Relaxed structures from a DFT study of In on P's site in free-standing monolayer phosphorene

They can include metastable forms and reference structures, such as a clean host or a free molecule. Learned potentials proposed many of the starting structures, and made any amorphous part.

A slab (InP143, charge -1, net moment 1 μB), relaxed in HSE06:
144
Lattice="19.7035 0 0 0 27.4992 0 0 0 18" pbc="T T F"
P 8.21 25.568 7.741
P 11.494 25.568 7.741
P 0.001 26.972 7.735
P 9.852 27.038 7.717
P 6.583 27.055 7.749
P 13.121 27.055 7.749
P 8.209 2.774 7.79
P 11.495 2.774 7.79
P 9.852 4.242 7.834
P 6.564 22.448 7.817
P 9.852 22.44 7.808
P 13.14 22.449 7.817
P 1.684 25.566 7.751
P 4.909 25.626 7.81
P 14.796 25.626 7.81
P 18.021 25.568 7.752
P 4.926 2.749 7.871
P 14.777 2.749 7.871
P 6.555 4.228 7.877
P 13.149 4.228 7.877
P 8.207 7.333 7.927
P 11.496 7.333 7.927
P 0 17.905 7.942
P 3.28 17.902 7.938
P 6.565 17.893 7.93
P 9.852 17.888 7.923
P 13.139 17.893 7.93
P 16.424 17.902 7.938
P 1.636 21.023 7.889
P 4.919 20.984 7.87
P 8.205 20.977 7.853
P 11.499 20.977 7.853
P 14.785 20.984 7.87
P 18.068 21.023 7.89
P 0 22.497 7.864
P 3.293 22.472 7.851
P 16.411 22.473 7.852
P 3.274 27.101 7.867
P 16.43 27.102 7.869
P 3.256 4.192 7.973
P 16.448 4.191 7.973
P 1.636 7.269 8.017
P 4.927 7.31 7.962
P 14.777 7.31 7.961
P 18.068 7.269 8.017
P 0 8.743 8.014
P 3.266 8.753 7.997
P 6.559 8.794 7.962
P 9.852 8.799 7.955
P 13.145 8.794 7.962
P 16.438 8.753 7.997
P 1.639 11.862 8.002
P 4.921 11.869 7.989
P 8.208 11.876 7.981
P 11.495 11.876 7.981
P 14.783 11.869 7.989
P 18.064 11.862 8.002
P 0 13.331 7.997
P 3.277 13.334 7.992
P 6.562 13.339 7.984
P 9.852 13.344 7.98
P 13.142 13.339 7.984
P 16.427 13.334 7.992
P 1.639 16.434 7.966
P 4.919 16.43 7.959
P 8.207 16.423 7.952
P 11.497 16.423 7.952
P 14.785 16.43 7.959
P 18.065 16.434 7.966
P -0.001 4.083 8.13
P 1.67 2.656 8.205
P 18.033 2.655 8.206
P 6.645 0.379 9.815
P 9.852 0.389 9.786
P 13.059 0.379 9.816
P 8.244 1.86 9.826
P 11.46 1.86 9.826
P 1.659 24.823 9.85
P 8.216 24.779 9.832
P 11.488 24.779 9.832
P 5.024 1.825 9.902
P 14.679 1.825 9.903
P 9.852 4.998 9.937
P 3.294 23.329 9.915
P 6.576 23.316 9.873
P 9.852 23.311 9.86
P 13.129 23.316 9.873
P 16.41 23.33 9.916
P 0 23.371 9.926
P 4.944 24.79 9.883
P 14.76 24.791 9.884
P 18.046 24.823 9.851
P 3.392 0.39 9.984
P 16.311 0.391 9.986
P 3.32 4.999 10.049
P 6.583 4.999 9.975
P 13.121 4.999 9.975
P 16.383 4.999 10.049
P 4.951 6.477 10.029
P 8.218 6.469 9.985
P 11.485 6.469 9.985
P 14.753 6.478 10.028
P 9.852 9.587 10.045
P 4.924 15.638 10.048
P 8.209 15.636 10.042
P 11.495 15.636 10.042
P 14.78 15.638 10.048
P 6.569 18.746 9.992
P 9.852 18.747 9.983
P 13.135 18.746 9.992
P 0 18.763 10.005
P 3.281 18.76 10
P 16.423 18.76 10
P 1.641 20.233 9.982
P 4.931 20.22 9.968
P 8.211 20.215 9.953
P 11.493 20.215 9.953
P 14.773 20.22 9.968
P 18.063 20.233 9.982
P 1.66 6.456 10.097
P 18.043 6.456 10.097
P 0 9.574 10.087
P 3.286 9.575 10.075
P 6.571 9.584 10.05
P 13.133 9.584 10.05
P 16.418 9.575 10.075
P 1.643 11.044 10.08
P 4.925 11.048 10.066
P 14.779 11.048 10.065
P 18.061 11.044 10.08
P 8.21 11.056 10.056
P 11.493 11.056 10.056
P 0 14.169 10.069
P 3.282 14.169 10.065
P 6.566 14.168 10.057
P 9.852 14.167 10.055
P 13.138 14.168 10.057
P 16.422 14.169 10.065
P 1.641 15.639 10.054
P 18.063 15.639 10.054
In 19.701 0.165 10.241
P 0 4.996 10.153
P 1.872 1.919 10.281
P 17.829 1.921 10.283

A slab (InP143, charge -2), relaxed in HSE06:
144
Lattice="19.7035 0 0 0 27.4992 0 0 0 18" pbc="T T F"
P 8.208 2.736 7.319
P 11.496 2.736 7.32
P 6.556 4.193 7.347
P 9.852 4.201 7.31
P 13.148 4.193 7.347
P 4.93 7.29 7.332
P 8.208 7.321 7.299
P 11.496 7.321 7.3
P 14.774 7.29 7.332
P 3.263 8.729 7.346
P 16.441 8.729 7.346
P 6.558 8.781 7.311
P 9.852 8.787 7.304
P 13.146 8.781 7.311
P 1.639 11.857 7.325
P 4.919 11.867 7.313
P 8.208 11.877 7.305
P 11.496 11.877 7.305
P 14.785 11.867 7.314
P 18.065 11.857 7.325
P 0 13.328 7.329
P 3.275 13.332 7.323
P 6.56 13.339 7.313
P 9.852 13.346 7.309
P 13.144 13.339 7.313
P 16.429 13.332 7.323
P 4.917 16.449 7.331
P 8.207 16.439 7.323
P 11.497 16.439 7.323
P 14.787 16.449 7.331
P 1.638 16.454 7.338
P 18.066 16.454 7.338
P 0 17.927 7.348
P 3.279 17.923 7.345
P 6.566 17.91 7.334
P 9.852 17.906 7.327
P 13.138 17.91 7.334
P 16.425 17.923 7.345
P 9.852 27.035 7.336
P 4.921 2.726 7.391
P 14.783 2.725 7.392
P 3.261 4.185 7.417
P 16.442 4.185 7.418
P 1.638 7.239 7.388
P 18.066 7.238 7.388
P 0 8.712 7.366
P 4.92 21.016 7.371
P 8.205 21.012 7.359
P 11.499 21.012 7.359
P 14.784 21.016 7.371
P 1.635 21.052 7.399
P 18.069 21.052 7.399
P 0 22.529 7.417
P 3.292 22.503 7.42
P 6.564 22.482 7.372
P 9.852 22.473 7.361
P 13.14 22.482 7.373
P 16.412 22.503 7.42
P 8.201 25.573 7.369
P 11.504 25.574 7.369
P 6.56 27.044 7.382
P 13.144 27.044 7.383
P 0 4.082 7.544
P 4.877 25.627 7.468
P 14.827 25.627 7.469
P 1.612 25.657 7.489
P 18.092 25.657 7.489
P 3.258 27.115 7.542
P 16.446 27.115 7.543
P 1.666 2.651 7.649
P 18.038 2.652 7.65
P 0 27.053 7.94
P 6.62 0.428 9.422
P 9.852 0.42 9.386
P 13.083 0.428 9.423
P 8.239 1.89 9.384
P 11.465 1.89 9.385
P 6.581 5.037 9.414
P 9.852 5.038 9.379
P 13.122 5.037 9.414
P 4.94 6.503 9.416
P 8.216 6.505 9.377
P 11.488 6.505 9.377
P 14.764 6.502 9.417
P 0 9.571 9.429
P 3.286 9.575 9.414
P 6.572 9.592 9.389
P 9.852 9.598 9.384
P 13.132 9.592 9.389
P 16.418 9.575 9.414
P 1.641 11.04 9.405
P 4.922 11.05 9.391
P 14.782 11.05 9.391
P 18.063 11.04 9.405
P 8.209 11.065 9.383
P 11.494 11.065 9.383
P 0 14.15 9.407
P 3.281 14.15 9.402
P 9.852 14.149 9.391
P 16.423 14.15 9.403
P 6.565 14.15 9.394
P 13.139 14.15 9.394
P 1.641 15.62 9.411
P 4.923 15.619 9.404
P 8.209 15.616 9.397
P 11.495 15.616 9.398
P 14.781 15.619 9.404
P 18.063 15.62 9.411
P 0 18.726 9.436
P 3.282 18.725 9.43
P 6.569 18.709 9.418
P 9.852 18.71 9.41
P 13.135 18.709 9.418
P 16.422 18.724 9.43
P 4.933 20.183 9.44
P 8.211 20.177 9.429
P 11.493 20.177 9.429
P 14.771 20.183 9.441
P 9.852 23.288 9.438
P 8.216 24.756 9.445
P 11.488 24.756 9.445
P 5.002 1.89 9.461
P 14.702 1.891 9.462
P 3.317 5.011 9.483
P 16.387 5.011 9.483
P 1.655 6.466 9.487
P 18.048 6.466 9.487
P 1.641 20.196 9.463
P 18.063 20.196 9.463
P 0 23.325 9.506
P 3.31 23.257 9.519
P 6.579 23.287 9.456
P 13.125 23.287 9.456
P 16.394 23.257 9.519
P 4.936 24.747 9.523
P 14.768 24.747 9.523
P 1.68 24.757 9.517
P 18.024 24.757 9.517
P 3.333 0.5 9.61
P 16.37 0.501 9.611
P 0 5.003 9.571
P 1.788 2.011 9.746
P 17.916 2.011 9.746
In 0.001 0.174 10.701

A slab (InP143), relaxed in rev-vdW-DF2:
144
Lattice="19.8523 0 0 0 27.2467 0 0 0 18" pbc="T T F"
P 0 26.701 7.525
P 1.734 25.304 7.635
P 18.118 25.304 7.635
P 8.283 25.316 7.817
P 11.57 25.316 7.816
P 4.976 25.375 7.837
P 14.876 25.375 7.836
P 6.656 26.84 7.813
P 9.926 26.819 7.805
P 13.196 26.84 7.813
P 3.328 26.886 7.841
P 16.524 26.886 7.84
P 8.271 2.745 7.936
P 11.581 2.745 7.936
P 9.926 22.24 7.917
P 6.613 22.259 7.935
P 13.239 22.259 7.934
P 4.967 2.707 8.022
P 14.885 2.707 8.021
P 9.926 4.24 8.013
P 1.657 20.816 8.029
P 4.942 20.788 8.032
P 8.263 20.754 7.99
P 11.589 20.755 7.99
P 14.91 20.788 8.032
P 18.195 20.816 8.029
P 0 22.299 7.968
P 3.31 22.303 7.993
P 16.543 22.303 7.992
P 6.601 4.221 8.059
P 13.251 4.221 8.059
P 8.268 7.231 8.149
P 11.585 7.231 8.149
P 4.954 16.267 8.147
P 8.266 16.264 8.137
P 11.586 16.265 8.136
P 14.898 16.267 8.147
P 0 17.763 8.133
P 3.304 17.763 8.128
P 6.609 17.758 8.113
P 9.926 17.752 8.101
P 13.243 17.758 8.112
P 16.549 17.763 8.127
P 3.27 4.149 8.186
P 16.583 4.149 8.186
P 4.956 7.207 8.193
P 14.896 7.207 8.192
P 3.287 8.678 8.231
P 6.604 8.713 8.186
P 9.926 8.721 8.175
P 13.248 8.713 8.185
P 16.565 8.678 8.23
P 1.652 11.727 8.218
P 4.957 11.733 8.203
P 8.27 11.74 8.189
P 11.583 11.74 8.189
P 14.896 11.733 8.202
P 18.201 11.727 8.217
P 0 13.22 8.206
P 3.301 13.223 8.2
P 6.61 13.228 8.187
P 9.926 13.233 8.179
P 13.242 13.228 8.186
P 16.551 13.223 8.2
P 1.652 16.27 8.152
P 18.201 16.27 8.152
P 0 4.06 8.33
P 1.647 7.169 8.259
P 18.205 7.169 8.258
P 0 8.665 8.251
P 1.67 2.593 8.37
P 18.182 2.594 8.369
P 1.644 24.719 9.798
P 18.208 24.719 9.798
P 9.926 0.345 9.939
P 13.144 0.317 9.95
In 0 0.155 9.999
P 6.709 0.317 9.95
P 8.305 1.836 10.006
P 11.548 1.836 10.006
P 6.619 23.118 10.023
P 9.926 23.092 10.009
P 13.233 23.118 10.022
P 0 23.24 10.03
P 5.001 24.646 9.985
P 8.284 24.591 9.965
P 11.568 24.591 9.964
P 14.852 24.647 9.983
P 3.439 0.275 10.051
P 16.413 0.275 10.05
P 5.06 1.761 10.073
P 14.792 1.761 10.072
P 3.301 23.212 10.081
P 16.552 23.212 10.08
P 6.633 4.897 10.22
P 9.926 4.9 10.178
P 13.219 4.897 10.219
P 0 18.602 10.234
P 3.303 18.6 10.231
P 6.617 18.587 10.218
P 9.926 18.586 10.203
P 13.236 18.587 10.217
P 16.549 18.6 10.23
P 1.651 20.097 10.175
P 4.965 20.087 10.182
P 8.272 20.08 10.151
P 11.581 20.08 10.151
P 14.888 20.087 10.181
P 18.201 20.097 10.175
P 3.343 4.897 10.317
P 16.509 4.898 10.316
P 4.988 6.4 10.303
P 8.28 6.396 10.252
P 11.573 6.396 10.251
P 14.864 6.401 10.302
P 6.62 9.47 10.318
P 9.926 9.471 10.309
P 13.233 9.47 10.317
P 1.655 10.961 10.348
P 4.965 10.964 10.331
P 8.272 10.967 10.316
P 11.58 10.967 10.315
P 14.888 10.964 10.33
P 18.197 10.961 10.348
P 0 14.031 10.319
P 3.307 14.03 10.314
P 6.617 14.03 10.303
P 9.926 14.031 10.296
P 13.235 14.03 10.302
P 16.545 14.03 10.314
P 1.654 15.524 10.29
P 4.962 15.524 10.285
P 8.271 15.526 10.276
P 11.582 15.526 10.275
P 14.89 15.524 10.284
P 18.199 15.524 10.289
P 0 4.895 10.415
P 1.673 6.383 10.381
P 18.179 6.383 10.381
P 0 9.467 10.366
P 3.311 9.468 10.352
P 16.541 9.468 10.351
P 1.901 1.787 10.475
P 17.951 1.787 10.474

A slab (InP255), relaxed in r2SCAN+rVV10:
256
Lattice="26.3023 0 0 0 36.6953 0 0 0 18" pbc="T T F"
P 0 36.121 7.542
P 1.732 34.749 7.668
P 24.57 34.749 7.668
P 18.052 34.773 7.848
P 6.631 36.27 7.843
P 9.885 36.251 7.831
P 13.15 36.251 7.829
P 16.418 36.254 7.837
P 19.672 36.271 7.843
P 8.221 2.758 7.928
P 11.508 2.759 7.884
P 14.796 2.761 7.881
P 18.08 2.76 7.927
P 13.151 4.231 7.934
P 9.863 31.639 7.948
P 13.15 31.636 7.94
P 16.439 31.641 7.95
P 4.959 34.828 7.866
P 8.249 34.772 7.851
P 11.517 34.773 7.853
P 14.787 34.776 7.85
P 21.343 34.829 7.867
P 3.316 36.309 7.869
P 22.987 36.31 7.871
P 4.939 2.722 8.033
P 21.363 2.722 8.035
P 6.562 4.212 8.034
P 9.863 4.23 7.956
P 16.439 4.233 7.96
P 19.741 4.212 8.036
P 8.209 30.18 8.016
P 11.505 30.166 7.996
P 14.797 30.168 7.996
P 18.093 30.181 8.015
P 0 31.693 8.01
P 3.288 31.702 8.031
P 6.573 31.662 7.975
P 19.729 31.662 7.975
P 23.015 31.702 8.032
P 4.925 7.281 8.14
P 8.213 7.31 8.082
P 11.506 7.326 8.05
P 14.797 7.327 8.05
P 18.089 7.311 8.081
P 21.377 7.281 8.14
P 6.558 8.766 8.122
P 9.853 8.786 8.093
P 13.151 8.795 8.082
P 16.449 8.787 8.093
P 19.744 8.767 8.123
P 8.216 11.884 8.135
P 11.506 11.89 8.127
P 14.797 11.89 8.128
P 18.087 11.884 8.136
P 6.568 13.348 8.149
P 19.735 13.348 8.15
P 9.859 13.356 8.14
P 13.151 13.359 8.138
P 16.444 13.356 8.141
P 9.86 22.522 8.147
P 13.151 22.521 8.145
P 16.442 22.522 8.147
P 1.641 25.649 8.149
P 4.921 25.641 8.141
P 8.208 25.631 8.126
P 11.503 25.62 8.114
P 14.8 25.62 8.114
P 18.094 25.631 8.125
P 21.381 25.641 8.141
P 24.661 25.649 8.149
P 0 27.119 8.142
P 3.283 27.116 8.136
P 6.567 27.105 8.115
P 9.859 27.092 8.094
P 13.151 27.086 8.087
P 16.444 27.092 8.094
P 19.735 27.105 8.115
P 23.019 27.116 8.136
P 1.649 30.236 8.069
P 4.913 30.215 8.066
P 21.39 30.215 8.065
P 24.654 30.236 8.069
P 3.253 4.143 8.173
P 23.05 4.143 8.176
P 1.637 7.244 8.207
P 24.666 7.244 8.208
P 0 8.718 8.193
P 3.267 8.73 8.17
P 23.036 8.73 8.171
P 1.642 11.865 8.167
P 4.926 11.873 8.15
P 21.376 11.873 8.151
P 24.661 11.865 8.167
P 0 13.335 8.167
P 3.281 13.339 8.161
P 23.022 13.339 8.161
P 1.643 16.465 8.167
P 4.929 16.467 8.161
P 8.217 16.469 8.155
P 11.506 16.47 8.153
P 14.796 16.47 8.153
P 18.086 16.469 8.156
P 21.374 16.466 8.161
P 24.66 16.465 8.167
P 0 17.935 8.17
P 3.285 17.936 8.167
P 6.572 17.938 8.161
P 9.861 17.939 8.157
P 13.151 17.939 8.155
P 16.441 17.939 8.157
P 19.73 17.937 8.161
P 23.017 17.936 8.167
P 1.643 21.057 8.164
P 4.928 21.055 8.161
P 8.215 21.054 8.155
P 11.505 21.053 8.151
P 14.797 21.053 8.151
P 18.087 21.054 8.154
P 21.375 21.056 8.16
P 24.66 21.057 8.164
P 0 22.527 8.164
P 3.285 22.526 8.162
P 6.572 22.524 8.154
P 19.731 22.524 8.154
P 23.017 22.527 8.161
P 0 4.058 8.331
P 1.661 2.618 8.381
P 24.64 2.618 8.383
P 1.634 34.139 9.806
P 24.669 34.139 9.806
P 6.692 0.348 9.945
P 19.609 0.349 9.945
P 9.909 0.387 9.922
P 13.152 0.394 9.914
P 16.394 0.39 9.929
P 11.527 1.862 9.942
P 14.775 1.863 9.939
In 0 0.175 9.963
P 3.429 0.298 10.048
P 22.874 0.297 10.05
P 8.282 1.849 9.98
P 18.022 1.852 9.978
P 9.872 32.528 10.009
P 13.152 32.524 10.002
P 16.429 32.531 10.01
P 6.585 32.561 10.028
P 19.717 32.561 10.029
P 0 32.677 10.031
P 8.245 34.008 9.968
P 11.515 33.994 9.963
P 14.786 33.996 9.96
P 18.058 34.01 9.964
P 4.976 34.065 9.983
P 21.326 34.065 9.983
P 5.043 1.765 10.059
P 21.259 1.764 10.06
P 9.88 4.973 10.079
P 13.152 4.973 10.058
P 16.422 4.975 10.082
P 11.516 6.446 10.116
P 14.786 6.448 10.117
P 8.224 29.432 10.136
P 11.51 29.423 10.117
P 14.792 29.424 10.116
P 18.078 29.433 10.134
P 3.283 32.656 10.08
P 23.019 32.656 10.081
P 6.602 4.968 10.15
P 19.699 4.969 10.152
P 4.964 6.444 10.222
P 8.241 6.442 10.154
P 18.062 6.444 10.154
P 21.339 6.445 10.223
P 6.58 9.573 10.218
P 9.866 9.575 10.196
P 13.151 9.577 10.188
P 16.436 9.576 10.197
P 19.722 9.574 10.219
P 4.935 11.042 10.238
P 8.222 11.046 10.22
P 11.508 11.047 10.21
P 14.794 11.048 10.21
P 18.08 11.046 10.22
P 21.368 11.042 10.239
P 6.575 14.166 10.241
P 9.863 14.168 10.235
P 13.151 14.169 10.234
P 16.439 14.168 10.236
P 19.727 14.167 10.242
P 4.931 15.636 10.249
P 8.218 15.638 10.243
P 11.507 15.639 10.241
P 14.796 15.639 10.241
P 18.084 15.638 10.243
P 21.372 15.636 10.25
P 9.863 18.762 10.247
P 13.151 18.763 10.245
P 16.44 18.763 10.247
P 8.219 20.233 10.247
P 11.507 20.233 10.243
P 14.796 20.233 10.243
P 18.084 20.233 10.246
P 3.287 23.36 10.249
P 6.574 23.359 10.241
P 9.862 23.358 10.233
P 13.151 23.357 10.23
P 16.44 23.358 10.233
P 19.728 23.359 10.241
P 23.016 23.36 10.248
P 1.643 24.831 10.242
P 4.931 24.83 10.237
P 8.218 24.829 10.225
P 11.507 24.828 10.216
P 14.796 24.828 10.216
P 18.084 24.83 10.224
P 21.372 24.83 10.236
P 24.659 24.831 10.242
P 0 27.982 10.216
P 3.286 27.98 10.211
P 6.578 27.965 10.191
P 9.864 27.956 10.167
P 13.151 27.951 10.159
P 16.438 27.957 10.167
P 19.725 27.966 10.191
P 23.016 27.98 10.211
P 4.937 29.444 10.175
P 21.365 29.444 10.174
P 1.643 29.455 10.176
P 24.66 29.455 10.176
P 3.324 4.969 10.258
P 22.978 4.969 10.259
P 1.666 6.435 10.304
P 24.637 6.435 10.305
P 0 9.57 10.27
P 3.292 9.571 10.254
P 23.011 9.571 10.255
P 1.646 11.04 10.258
P 24.657 11.04 10.259
P 0 14.165 10.255
P 3.288 14.165 10.25
P 23.015 14.165 10.251
P 1.644 15.635 10.255
P 24.659 15.636 10.255
P 0 18.762 10.259
P 3.287 18.762 10.256
P 6.575 18.762 10.251
P 19.727 18.762 10.251
P 23.015 18.762 10.256
P 1.644 20.232 10.254
P 4.931 20.233 10.252
P 21.371 20.233 10.251
P 24.659 20.233 10.254
P 0 23.36 10.251
P 0 4.974 10.366
P 1.891 1.782 10.456
P 24.411 1.782 10.458

A slab (InP143, charge -1, net moment 1 μB), relaxed in rev-vdW-DF2:
144
Lattice="19.8523 0 0 0 27.2467 0 0 0 18" pbc="T T F"
P 0 26.724 7.547
P 1.719 25.315 7.682
P 18.134 25.315 7.682
P 9.926 22.249 7.846
P 8.278 25.328 7.787
P 11.574 25.328 7.786
P 4.965 25.386 7.822
P 14.887 25.386 7.822
P 6.647 26.847 7.802
P 9.926 26.827 7.787
P 13.205 26.847 7.802
P 8.272 2.743 7.923
P 11.58 2.743 7.923
P 1.65 20.821 7.939
P 4.946 20.781 7.936
P 8.263 20.765 7.9
P 11.589 20.765 7.9
P 14.906 20.781 7.935
P 18.202 20.821 7.938
P 0 22.312 7.885
P 3.312 22.297 7.896
P 6.61 22.264 7.858
P 13.243 22.264 7.857
P 16.54 22.297 7.895
P 3.315 26.889 7.858
P 16.537 26.889 7.857
P 4.968 2.708 8.008
P 14.884 2.708 8.008
P 6.603 4.218 8.038
P 9.926 4.236 7.994
P 13.25 4.218 8.037
P 4.952 16.265 8.049
P 8.265 16.261 8.039
P 11.587 16.261 8.039
P 14.9 16.265 8.048
P 9.926 17.746 8
P 0 17.763 8.017
P 3.302 17.759 8.014
P 6.608 17.754 8.007
P 13.244 17.754 8.007
P 16.55 17.759 8.013
P 3.272 4.15 8.147
P 16.58 4.15 8.147
P 4.96 7.209 8.143
P 8.267 7.233 8.102
P 11.585 7.233 8.102
P 14.892 7.209 8.142
P 6.606 8.717 8.128
P 9.926 8.721 8.117
P 13.246 8.717 8.127
P 1.65 11.725 8.141
P 4.956 11.733 8.125
P 8.268 11.74 8.113
P 11.584 11.74 8.113
P 14.896 11.733 8.125
P 18.202 11.725 8.14
P 0 13.219 8.112
P 3.3 13.221 8.108
P 6.609 13.228 8.1
P 9.926 13.229 8.094
P 13.243 13.228 8.099
P 16.553 13.221 8.108
P 1.649 16.269 8.055
P 18.203 16.269 8.055
P 1.646 7.167 8.207
P 18.206 7.167 8.207
P 0 8.665 8.186
P 3.287 8.675 8.167
P 16.566 8.675 8.166
P 0 4.056 8.297
P 1.671 2.592 8.351
P 18.182 2.592 8.351
P 1.64 24.683 9.847
P 18.212 24.683 9.846
P 6.704 0.321 9.943
P 9.926 0.344 9.925
P 13.149 0.321 9.942
P 9.926 23.08 9.949
P 8.28 24.573 9.924
P 11.573 24.573 9.924
P 8.305 1.835 9.995
P 11.548 1.835 9.995
P 6.617 23.096 9.96
P 13.236 23.096 9.959
P 0 23.192 9.993
P 3.297 23.168 10.008
P 16.555 23.168 10.007
P 4.987 24.612 9.955
P 14.865 24.612 9.954
In 0 0.122 10.056
P 3.432 0.297 10.064
P 16.421 0.297 10.063
P 5.061 1.772 10.068
P 14.791 1.773 10.068
P 0 18.595 10.13
P 3.299 18.596 10.125
P 6.616 18.579 10.116
P 9.926 18.581 10.104
P 13.237 18.579 10.115
P 16.554 18.596 10.124
P 1.648 20.092 10.093
P 4.963 20.077 10.087
P 8.27 20.071 10.057
P 11.583 20.071 10.057
P 14.89 20.077 10.087
P 18.204 20.092 10.092
P 6.633 4.915 10.195
P 9.926 4.918 10.155
P 13.219 4.915 10.194
P 8.279 6.413 10.213
P 11.573 6.413 10.213
P 9.926 9.487 10.249
P 8.272 10.981 10.247
P 11.581 10.981 10.247
P 0 14.038 10.227
P 3.305 14.039 10.223
P 6.614 14.038 10.215
P 9.926 14.039 10.209
P 13.238 14.038 10.215
P 16.547 14.039 10.223
P 1.652 15.533 10.203
P 4.959 15.532 10.195
P 8.27 15.531 10.184
P 11.583 15.531 10.184
P 14.893 15.532 10.194
P 18.2 15.533 10.203
P 3.344 4.908 10.276
P 16.509 4.908 10.275
P 1.673 6.393 10.336
P 4.985 6.414 10.26
P 14.867 6.414 10.26
P 18.179 6.393 10.336
P 0 9.478 10.299
P 3.31 9.48 10.285
P 6.619 9.485 10.257
P 13.234 9.485 10.257
P 16.542 9.48 10.285
P 1.655 10.972 10.28
P 4.962 10.976 10.261
P 14.89 10.976 10.261
P 18.198 10.972 10.28
P 0 4.906 10.378
P 1.893 1.821 10.453
P 17.959 1.821 10.453
